Simulation summary

compound	system	method	result
transition state no. 3 for aqueous Si-Ge bond cleavage of the SiGe cluster model Si(GeH$_{3}$)$_{2}$(OH)-GeH$_{3}$ by HF$_{2}$⁻ together with a NH$_{4}$⁺ ion	3 further explicit waters, etchant at 1 mol/L, its parts already together, associative path; at this point: 2 H transfers	ωB97M-V/SMD//B3LYP-D4	intrinsic atomic orbital charge on the central Si 1.17 e; intrinsic atomic orbital charge on the leaving Ge -0.13 e
TS3 structure on the Si–Ge cleavage pathway of Si(GeH$_{3}$)(SiH$_{3}$)(OH)-GeH$_{3}$ (a molecular model of SiGe) reacting with HF in water	3 further explicit waters, etchant at 1 mol/L, associative path; at this point: 2 H transfers	ωB97M-V/SMD//B3LYP-D4	intrinsic atomic orbital charge on the central Si 1.14 e; intrinsic atomic orbital charge on the leaving Ge -0.13 e
third intermediate in the aqueous cleavage of the Si-Si bond of SiF3-SiF3 (a cluster model of silicon) by OH⁻	3 further explicit waters, etchant at 1 mol/L, associative path; at this point: with the bond broken and a new group on the center	ωB97M-V/SMD//B3LYP-D4	intrinsic atomic orbital charge on the central Si 2.03 e; intrinsic atomic orbital charge on the leaving Si 0.97 e
third transition structure of water cleaving the Si-Ge bond of Si(GeH$_{3}$)(OH)$_{2}$-GeH$_{3}$ (SiGe cluster model) in aqueous solution	4 further explicit waters, in pure water, associative path; at this point: H transfer	ωB97M-V/SMD//B3LYP-D4	intrinsic atomic orbital charge on the central Si 1.58 e; intrinsic atomic orbital charge on the leaving Ge -0.20 e